DFT results

Zn at the Σ13 (320)[001] STGB in fcc Cu (substituting for Cu 2.7 Å from the boundary plane, one solute atom per 0.69 nm²) was studied in r²SCAN (remark: this method missed its lab check), where its segregation energy from a substitutional site in bulk Cu (negative if bound) equals -0.02 eV.